Simulation summary

- LaCuO3 (No. 73): r2SCAN+U modulus of rigidity 29 GPa, tensile modulus 80 GPa
- Bi3Os3O11 (Pn-3): r2SCAN meta-GGA modulus of rigidity 82 GPa, tensile modulus 213 GPa
- BaTeF6 (No. 14): r2SCAN+rVV10 modulus of rigidity 20 GPa, tensile modulus 52 GPa
- KCdAlTe3 (No. 15): r2SCAN meta-GGA modulus of rigidity 9 GPa, tensile modulus 24 GPa
- Mn3InO6 (No. 206): r2SCAN meta-GGA modulus of rigidity 72 GPa, tensile modulus 189 GPa
- Sb4TeSe5 (R3m): r2SCAN+rVV10 modulus of rigidity 21 GPa, tensile modulus 53 GPa
- La2YTa3O12 (No. 15): r2SCAN meta-GGA modulus of rigidity 61 GPa, tensile modulus 159 GPa
- FeGeO3F (No. 38): r2SCAN+U modulus of rigidity 88 GPa, tensile modulus 225 GPa
- X2 phase yttrium orthosilicate: r2SCAN meta-GGA modulus of rigidity 63 GPa, tensile modulus 155 GPa [measured: shear modulus = 47 GPa (X2, ceramic), Young's modulus = 123 GPa (X2, ceramic)]
- MnGeO4 (No. 47): r2SCAN meta-GGA modulus of rigidity 139 GPa, tensile modulus 353 GPa
- CuGe3N4 (No. 41): r2SCAN+rVV10 modulus of rigidity 81 GPa, tensile modulus 206 GPa
- YbSn3 (No. 221): r2SCAN meta-GGA modulus of rigidity 27 GPa, tensile modulus 70 GPa
- SnGe2Si5 (No. 166): r2SCAN meta-GGA modulus of rigidity 56 GPa, tensile modulus 137 GPa
- Cs3Bi2V3O12 (No. 15): r2SCAN meta-GGA modulus of rigidity 23 GPa, tensile modulus 57 GPa
- W6B2Se6S9 (No. 157): r2SCAN+rVV10 modulus of rigidity 31 GPa, tensile modulus 78 GPa
- LuWB4 (No. 55): r2SCAN meta-GGA modulus of rigidity 204 GPa, tensile modulus 475 GPa
- Ba2In2O4(O2) (No. 38): r2SCAN meta-GGA modulus of rigidity 46 GPa, tensile modulus 120 GPa
- NiGa2S4 (P-3m1): r2SCAN+rVV10 modulus of rigidity 27 GPa, tensile modulus 68 GPa
- half-Heusler TiPdSn: r2SCAN meta-GGA modulus of rigidity 53 GPa, tensile modulus 141 GPa
- VBO4 (No. 152): r2SCAN+U modulus of rigidity 40 GPa, tensile modulus 88 GPa
- In3Rh4Sb3Te6 (No. 146): r2SCAN+rVV10 modulus of rigidity 47 GPa, tensile modulus 118 GPa
- Ni9In6Ga2Sn (P6/mmm): r2SCAN meta-GGA modulus of rigidity 57 GPa, tensile modulus 148 GPa
- InAlO3 (No. 160): r2SCAN meta-GGA modulus of rigidity 96 GPa, tensile modulus 249 GPa
- TbB3O6 (Pca21): r2SCAN meta-GGA modulus of rigidity 108 GPa, tensile modulus 262 GPa
- DyS (Fm-3m): r2SCAN meta-GGA modulus of rigidity 49 GPa, tensile modulus 128 GPa
- NiAu3O6 (R-3m): r2SCAN+U modulus of rigidity 22 GPa, tensile modulus 58 GPa
- GeBr2Cl2 (No. 216): r2SCAN+rVV10 modulus of rigidity 4 GPa, tensile modulus 9 GPa
- Sb2Si2O7 (No. 43): r2SCAN meta-GGA modulus of rigidity 11 GPa, tensile modulus 29 GPa
- LuBiCl6 (No. 146): r2SCAN meta-GGA modulus of rigidity 4 GPa, tensile modulus 11 GPa
- WIrGe3 (P-4c2): r2SCAN+rVV10 modulus of rigidity 77 GPa, tensile modulus 201 GPa
- TiVTc2 (No. 225): r2SCAN meta-GGA modulus of rigidity 100 GPa, tensile modulus 264 GPa
- double perovskite bismuth nickel manganese oxide (No. 14): r2SCAN+U modulus of rigidity 68 GPa, tensile modulus 177 GPa